First-principles data

When Lu<sub>2</sub>CSe (P6<sub>3</sub>/mmc, #194) is calculated with r2SCAN meta-GGA, the density is 9.85 g/cm³, the energy above competing phases is -96 meV/atom and the cohesive energy is 6.10 eV/atom.